1. chalcopyrite cadmium tin arsenide, +3% uniaxial deformation along [110], cell otherwise fixed: r2SCAN lowest optical-branch frequency at the BZ center (negative for an imaginary mode) 46.72 cm-1
2. AgBF4 (Cmcm): r2SCAN (remark: without LO-TO splitting) highest optical phonon frequency at Γ 1069 cm-1
3. AgPd2Sn (P4/mmm): r2SCAN (remark: doubtful: the cell and its end members may not have kept one structure) energy of mixing ΔE$_{mix}$ (reference states: Pd$_{3}$Sn and Ag$_{3}$Sn, both in space group Pm$\bar{3}$m) -11.82 meV/atom
4. Pb$_{2}$CdS$_{3}$ (Immm): HSE06 theoretical minimum direct band gap 1.769 eV
5. Ru$_{2}$PtAl$_{3}$ (Cmmm), at a pressure of 1.5 GPa: LDA density of states within about 0.2 eV of the Fermi energy 0.272 states/eV per atom
6. GaB$_{3}$As$_{3}$Sb (P3m1): MS1 theoretical minimum direct band gap 0.677 eV
7. YCuSe$_{2}$ (P2/m): M05 theoretical minimum direct band gap 2.928 eV
8. SrPd$_{2}$In (P6$_{3}$/mmc), +0.5% [11$\bar{2}$0] uniaxial strain: HSE06 theoretical bandgap 0.0 eV
9. Sr$_{3}$CaAu (Pm$\bar{3}$m): rSCAN volume 47 Å^3/atom
10. BeMgZn$_{2}$Te$_{4}$ (P$\bar{4}$2m): MACE-MPA-0 (machine-learned potential) volume 29 Å^3/atom
11. AlGeTe3 (P-31m), on the lattice of AlSiTe3: r²SCAN+rVV10 mean nearest-neighbour distance 2.579 Å, avg. NN distance at the Ge site (4 neighbors) 2.518 Å
12. CsRbS (P6$_{3}$/mmc): r2SCAN volume 36 Å^3/atom
13. Lu$_{2}$YAlO$_{6}$ (R$\bar{3}$): PBEsol volume 12 Å^3/atom
14. Ag$_{2}$TlBiCl$_{6}$ (R3), +1% equibiaxial strain in (0001): PBEsol lowest optical-branch frequency at the BZ center (negative for an imaginary mode) 34.16 cm-1, ε$_{∞}$ (isotropic average) 4.545, isotropically averaged refractive index n(λ → ∞) 2.132, n$_{e}$ − n$_{o}$ -0.058
15. LaHg$_{3}$Al (I4mm), +1% equibiaxial strain in (001): HSEsol theoretical bandgap 0.0 eV
16. Sc$_{2}$PdAu (P4/mmm): PBEsol ΔH$_{f}$ -0.9 eV per atom
17. Ga$_{2}$Al$_{3}$P$_{3}$Sb$_{2}$ (R3m): PBEsol volume 24 Å^3/atom
18. CuGa2AsSeS (C2221): PBEsol B$_{0}$ 74 GPa
19. Se$_{5}$S$_{3}$ (P1): HSE06+D3 maximum distance from S to its first-shell neighbors 2.245 Å
20. Ba$_{2}$Bi$_{2}$O$_{2}$S$_{3}$ (C2/m), -0.75% equibiaxial strain in (100): r2SCAN (remark: without LO-TO splitting) highest optical phonon frequency at Γ 570 cm-1
21. CdHg$_{4}$Se$_{3}$Te$_{2}$ (Imm2), +0.8% equibiaxial strain in (001): HSE06 strain energy per atom 0.538 meV/atom, mean in-plane stress σ$_{∥}$ (positive = tensile) 0.354 GPa
22. LiYI$_{4}$ (C2/m): r²SCAN+D3(BJ) (remark: doubtful) conduction-band effective mass 0.88 mₑ
23. Si$_{5}$C (Imm2), at a pressure of 3 GPa: LDA density of states within about 0.2 eV of the Fermi energy 0.088 states/eV per atom
24. Ba$_{2}$SrMgS$_{4}$ (P2/m): PBEsol isotropic aggregate V$_{S}$ 2.601 km s⁻¹, Θ$_{D}$ (elastic) 288.6 K